{"formula": "β-Si3N4(0001) with NH2 at 6.0 × 10¹⁴ cm⁻² and NH at 6.0 × 10¹⁴ cm⁻²", "case": "reaction N-H* + Si(NCO)4 → N-Si(NCO)3* + HNCO (first ligand exchange), simulation box cross-sectional area: 1.50 nm2", "xc": "r2SCAN+rVV10", "d(Si–N) of the new bond in the product [Å]": 1.67}